Simulation summary

1. wurtzite AlN, hydrogen–titanium defect pair (H<sub>i</sub>–Ti<sub>Al</sub>), charge +1, spin 1/2, about Cs symmetry, nucleus: Al with 4 N at 1.87 to 1.89 Å, 3.16 Å from the atom with the most spin, mean of 2 alike: r²SCAN on HSE06 geometries (remark: this charge is never the stable one) quadrupole coupling eQVzz/h of ²⁷Al -2.22 MHz, net spin on the atom (in its Voronoi cell) 0.004 electrons
2. α-Al<sub>2</sub>O<sub>3</sub> (R-3c, No. 167), osmium at the aluminum position (OsAl), charge +1, spin 1, about C1 symmetry, nucleus: Al with 6 O at 1.83 to 2.00 Å, 2.87 Å from the atom with the most spin: DD-PBE0 on HSE06 geometries (remark: not fully relaxed) quadrupole coupling eQVzz/h of ²⁷Al -2.73 MHz, net spin on the atom (in its Voronoi cell) 0.003 electrons